crystal  symmetry  system  theory  volumetric strain [%]
strontium copper zinc antimonide (Sr2CuZn2Sb3)  P6_3/mmc  at 1.5 GPa  r²SCAN  -2.838
CaCoSb2  P4/nmm  at 6 GPa  GGA-PBEsol  -8.613
bismuth tin antimonide (Bi2Sn3Sb6)  R3m  at 1 GPa  r²SCAN  -2.343
intermetallic CoAuAgIn  I-4m2  at 1.5 GPa  GGA-PBEsol  -1.070
Li2Ta2SeTe3  P3m1  at 1 GPa  HSE  -1.557
C3H12GaN  R3m  at 2 GPa  HSE06+D3  -13.08
hexagonal GaTe  P63/mmc  at 2 GPa  r2SCAN+D3(BJ)  -6.388
GeSi3C3  R3m  at 10 GPa  r²SCAN  -6.998
barium strontium cobalt phosphide (BaSrCo4P8)  P4/mmm  at 12 GPa  r²SCAN  -7.968
Mg4Hg2STe5  P3m1  at 3 GPa  r²SCAN  -5.062
aluminum gold boride (AlAuB4)  P6/mmm  at 9 GPa  r²SCAN  -4.622
Ga4Si2TeSe  I-4  at 2 GPa  HSE  -3.069
sodium aluminum hexafluoride (Na3AlF6)  I4/mmm  at 10 GPa  HSE  -15.48
BSe  R-3m  at 1 GPa  HSE06+D3  -3.768
krypton (Kr)  P6_3/mmc  at 0.5 GPa  HSE06+D3  -15.53
intermetallic SrAu5Zn  I-4m2  at 2.5 GPa  r²SCAN  -2.228